compound, symmetry, system, functional, result
Mn8N, -, "(111) surface slab, approx. thickness 8 Å, Fe instead of the outermost Mn", HSE06, density of states within about 0.2 eV of the Fermi level 0.288 states/eV per atom; spin polarisation near the Fermi level -47.17 %; largest spin moment on one atom 3.556 μB
ScNiSi3, Cmmm, -, vdW-DF-cx, density of states within about 0.2 eV of the Fermi level 0.266 states/eV per atom